Simulation summary

r2SCAN+U+rVV10 run on CrH2Br6 [C2/c] finished: mean electron effective mass = 26.00 electron masses
r2SCAN+U+rVV10 run on Cs2Hg2NiBr8 [C2/m] finished: mean electron effective mass = 46.00 electron masses